Calculated properties

Be2TeSe in P-4m2, no. 115 was studied in PBE+D3(BJ), where its hole effective mass (harmonic mean over directions) equals 0.306 m_0.
Within DFT-LDA, Sc3AlIn2N6 in C2/m, no. 12 (remark: doubtful) is found to have a hole effective mass (harmonic mean over directions) of 0.325 m_0.
Within PW91, LaSi2TaO8 in I-4m2 (remark: doubtful) is found to have a hole effective mass (harmonic mean over directions) of 1.305 m_0.
Cs4BrCl3 in Im-3m, no. 229 was studied in DFT (PBEsol), where its hole effective mass (harmonic mean over directions) equals 1.082 m_0, its VRH shear modulus G equals 10.54 GPa, its Hill-averaged Young's modulus equals 26.42 GPa, its largest normal-mode wavenumber at the simulation cell's Brillouin-zone center equals 106.5 cm⁻¹, its ΔH_mix relative to CsBr (Pm-3m) and CsCl (Pm-3m) equals 6.172 meV per atom and its ν_VRH equals 0.253.
Within DFT (PBE), SrZrO2 in R3m, no. 160 (remark: doubtful) is found to have a hole effective mass (harmonic mean over directions) of 1.349 m_0.
Cs2PtClF5 in I4mm, no. 107 was studied in r²SCAN+SOC (remark: doubtful), where its hole effective mass (harmonic mean over directions) equals 5.137 m_0.
A two-dimensional (2D) nanosheet of WSSe in P-3m1, no. 164 (layer count 4) was studied in r2SCAN meta-GGA, where its hole effective mass (harmonic mean over directions) equals 0.683 m_0.
SiGe5N8 in I-4, no. 82 was studied in revTPSS (remark: doubtful), where its hole effective mass (harmonic mean over directions) equals 1.486 m_0.
Within mBJ, TiZrO4 in P4/nbm, no. 125 (remark: doubtful) is found to have a hole effective mass (harmonic mean over directions) of 3.024 m_0.
SrCa2F6 in I4/mmm was studied in PBE+D3(BJ) (remark: doubtful), where its hole effective mass (harmonic mean over directions) equals 2.091 m_0.
CdMg2O3 in R3 was studied in DFT (PBEsol) (remark: doubtful), where its hole effective mass (harmonic mean over directions) equals 0.918 m_0.
Ga5P2As2Sb in I-4m2, no. 119 was studied in DFT (PBEsol), where its hole effective mass (harmonic mean over directions) equals 0.102 m_0, its VRH shear modulus G equals 43.10 GPa, its Hill-averaged Young's modulus equals 107.5 GPa, its elastic modulus C11 equals 136.9 GPa and its elastic modulus C12 equals 25.16 GPa.
MgZn2Cd3O6 in Cm was studied in PBE+D3, where its hole effective mass (harmonic mean over directions) equals 0.281 m_0 and its ΔH_mix relative to MgZn5O6 (Cm) and MgCd5O6 (Cm) equals 14.78 meV per atom.
Within r²SCAN+rVV10, SnBiSbTe4 in R3m, no. 160 is found to have a hole effective mass (harmonic mean over directions) of 0.069 m_0.
Within DFT-LDA, BaSr3S4 in Pm-3m, no. 221 is found to have a hole effective mass (harmonic mean over directions) of 0.535 m_0.
CdAlInTe4 in I-4, no. 82 was studied in DFT-LDA, where its hole effective mass (harmonic mean over directions) equals 0.252 m_0.